DFT results

[r²SCAN] Pd6AgAu2 (C2/m): incompressibility = 167 GPa
[r²SCAN] Sr2Pd3SnGe4 (P-4m2): plasma frequency = 4.24 eV, square root of the mean-square Fermi velocity = 6.45 ×10⁵ m/s, interconnect figure of merit ρλ = 18.7 ×10⁻¹⁶ Ω m², minimum unscreened plasma frequency = 2.85 eV, maximum Drude plasma frequency = 4.78 eV, ρ_0λ along the best axis = 15.1 ×10⁻¹⁶ Ω m²
[HSE06] MgCu6Ge2 (P4/mmm): calculated band gap E_g = 0.00 eV
[r²SCAN] Zn8Al (I4/mmm): imaginary dielectric function ε_2 (interband only) at 3 eV = 14, imaginary dielectric function ε_2 (interband only) at 5 eV = 1.6
[r²SCAN] Gd5Po2O10Cl3 (C2/m): nearest-neighbour Po–O distance = 1.93 Å, nearest-neighbour Gd–O distance = 2.17 Å, nearest-neighbour Gd–Cl distance = 2.97 Å
[r²SCAN] Ba2Pd (Pnma): nearest-neighbour Ba–Pd distance = 3.27 Å
[HSE06] RbInThCl6 (P-31c): calculated band gap E_g = 4.19 eV
[r²SCAN+U] BaYCuCoO5 (P4/nmm): cobalt 3d occupation number per atom = 6.9, VBM-referenced center of mass of the occupied Co 3d partial DOS = -4.50 eV, oxygen 2p occupation number per atom = 5.1, VBM-referenced center of mass of the occupied O 2p partial DOS = -2.65 eV
[r²SCAN] CsKNaF3 (P2_1/m): bandgap (r2SCAN, SOC not included) = 6.47 eV
[r²SCAN+rVV10 shifted to the HSE06 gap] Rb2Sn2BiSb (P3m1): real part of the refractive index at 589 nm with the electric field perpendicular to c = 4.33, c-axis refractive index at 589 nm = 2.92
[r²SCAN] Pd5Pt4Ge4 (I4/m): lightness (L*) = 79, redness (a*) = 1, b* = 5, C* value in CIELAB color space = 5
[r²SCAN+U] Ca2AcUO6 (R3): effective mass of conduction electrons within the a–b plane = 6.9 m₀, electron effective mass along c = 11 m₀
[r²SCAN] EuHf(BO3)2 (R-3): site-projected magnetic moment of Eu = 6.79 μ_B
[GW (G0W0@r²SCAN)] BaMg3TiN4 (Cm): calculated minimum direct band gap = 3.89 eV, spectral weight of the quasiparticle peak at the VBM = 0.74, quasiparticle weight at the conduction band minimum = 0.79, calculated band gap with SOC = 3.54 eV, calculated direct gap E_g,dir with spin-orbit coupling included = 3.89 eV
[r²SCAN+U+rVV10] CoUI6 (P-1): electron density-of-states effective mass = 6.5 m₀, effective density of states in the conduction band at 300 K = 4.1e+20 per cm³, CB1–CB2 separation within the CBM spin channel = 0.06 eV, valence-band hole effective mass = 23 m₀, hole DOS mass m_dh = 13 m₀, effective density of states at the valence band edge at 300 K = 1.2e+21 per cm³
[r²SCAN] La2ScPt4Ge3 (P-4m2): λ_dip (reflectance) = 400 nm, reflectivity at the dip = 37 %
[r²SCAN] La2Au2Ge3 (Cmcm): DOS at E_F with SOC = 0.25 per eV per atom
[r²SCAN] Sr2CaPd4Sn3 (P-4m2): ΔE_f = -0.77 eV per atom
[r²SCAN+U] Tl2Co3AcF12 (R-3): actinium 6d occupation number per atom = 0.8, actinium 6d band centre (filled states only, Fermi level at zero) = -4.47 eV, actinium 5f occupation number per atom = 0.4, actinium 5f band centre (filled states only, Fermi level at zero) = -4.21 eV, fluorine 2p occupation number per atom = 5.6, fluorine 2p band centre (filled states only, Fermi level at zero) = -3.83 eV
[r²SCAN] LaGdCu2O2S2 (P4mm): bulk-to-shear modulus ratio = 2.29, v_l = 4.71 km s⁻¹, transverse sound velocity = 2.47 km s⁻¹, v_m = 2.77 km s⁻¹, T_D = 326 K, minimum lattice thermal conductivity κ_min = 0.84 W m⁻¹ K⁻¹
[r²SCAN+rVV10 shifted to the HSE06 gap] PbSnAt4 (P2/m): calculated absorption onset relative to the band gap = 0.36 eV, threshold energy for direct absorption of 10 per micrometer = 2.71 eV, optical absorption coefficient for vertical transitions at a wavelength of 589 nm = 0.94 per μm, ideal solar cell efficiency for a 0.5 μm thick absorber with direct absorption only = 19.5 %
[r²SCAN+rVV10] TlAlSnTe3 (Cmcm): EFG tensor eigenvalue V_zz for Sn = 3.62 ×10²¹ V/m², electric field gradient asymmetry η at the tin nucleus = 0.23
[r²SCAN] LaIrSn3 (Pmn2_1): mean net atomic charge of La from Bader analysis = 1.50 e, mean net atomic charge of Ir from Bader analysis = -1.44 e, mean net atomic charge of Sn from Bader analysis = -0.02 e
[r²SCAN] LaRh2GaAs (P4/nmm): free-carrier plasma energy without interband screening = 3.91 eV, minimum unscreened plasma energy over polarizations = 3.49 eV, first (lowest) plasmon energy = 14.05 eV, solar energy absorption of an opaque layer = 45 %, visible transmittance T_vis at a film thickness of 10 nm = 32 %, hyperbolic bandwidth = 0.00 eV
[r²SCAN+rVV10] K3Au3Sb2 (R-3m): mean net atomic charge of K from Bader analysis = 0.78 e, mean net atomic charge of Au from Bader analysis = -0.51 e, mean net atomic charge of Sb from Bader analysis = -0.40 e
[r²SCAN] Sr2Pt6AlP (R-3m): D(E_F) = 0.35 per eV per atom
[r²SCAN+U] CuCdPdO4 (Imma): largest spin magnetic moment in an atom-centered sphere = 0.68 μ_B, energy change from the most favourable altermagnetic order to the most favourable competing order = -10 meV per magnetic atom
[r²SCAN] TiNiRhIn (I-4m2): D(E_F) = 0.33 per eV per atom
[r²SCAN] Mg2CuAu8 (Immm): D(E_F) = 0.28 per eV per atom
[r²SCAN] LiBa2AlO4 (P2_1/m): energy above hull (E_hull) = 0.0 meV/atom, cohesion energy = 5.49 eV per atom, density = 5.07 g/cc
[r²SCAN] Sc3Au2Al3 (P-62m): spectral reflectance R(λ) at 450 nm = 54 %, spectral reflectance R(λ) at 550 nm = 56 %, spectral reflectance R(λ) at 633 nm = 57 %, spectral reflectance R(λ) at 650 nm = 57 %
[r²SCAN] Y3Ir3Ga (Cmcm): free-carrier plasma energy without interband screening = 2.84 eV, minimum unscreened plasma energy over polarizations = 1.93 eV, first (lowest) plasmon energy = 12.63 eV, localised surface plasmon Q factor (−ε_1/ε_2) for 633 nm light = 0.18, solar energy absorption of an opaque layer = 43 %, visible transmittance T_vis at a film thickness of 10 nm = 30 %